DFT results

| formula | space group | theory | (S²σ)_max for electron doping along the highest-PF axis (CRTA, τ = 10 fs, T = 600 K) [μW/(cm K²)] | maximum p-type power factor along the best axis at 600 K (τ = 10 fs) [μW/(cm K²)] | conductivity mass for n-type doping of 10²¹ cm⁻³ at 600 K [mₑ] | hole conductivity effective mass at p = 10²¹ cm⁻³ and 600 K [mₑ] | Fermi surface complexity factor at an electron concentration of 10²¹ cm⁻³ and 600 K |
|---|---|---|---|---|---|---|---|
| PdTl2Br2Cl2 | Cmmm | r2SCAN | 26.5 | 11.2 | 1.17 | 1.47 | 1.1 |